Computed values

| formula | space group | theory | remark | Pugh's ratio B/G | P-wave velocity V_P [km/s] | shear-wave speed c_s [km/s] | average speed of sound [km/s] | Debye characteristic temperature [K] | minimum lattice thermal conductivity [W m⁻¹ K⁻¹] |
|---|---|---|---|---|---|---|---|---|---|
| Ga₂Ca₂O₅ | Ima2 | r2SCAN | - | 2.11 | 7.19 | 3.88 | 4.33 | 561 | 1.6 |
| Ta14AuS2 | R-3 | r2SCAN | metallic, and in good metals electrons carry most of the heat | 2.21 | 4.66 | 2.48 | 2.77 | 319 | 0.80 |
| AlPdCoTi | F4̄3m | r2SCAN | metallic, and in good metals electrons carry most of the heat | 2.08 | 6.20 | 3.36 | 3.75 | 464 | 1.2 |
| NaFeNbSe3 | P21/m | r2SCAN | - | 1.76 | 3.73 | 2.12 | 2.36 | 254 | 0.58 |
| W₄Gd₂O₁₅ | P1̄ | r2SCAN | - | 2.82 | 3.71 | 1.82 | 2.04 | 247 | 0.68 |
| SnPd₇P₂ | I4/mmm | r2SCAN | metallic, and in good metals electrons carry most of the heat | 4.04 | 4.76 | 2.06 | 2.32 | 277 | 0.79 |
| Ru₄Cu₃SrO₁₂ | Im3̄ | r2SCAN | - | 2.31 | 7.24 | 3.80 | 4.25 | 581 | 1.7 |
| Pd₄ZrSc₅ | P4/mmm | r2SCAN | metallic, and in good metals electrons carry most of the heat | 2.49 | 4.98 | 2.55 | 2.85 | 318 | 0.79 |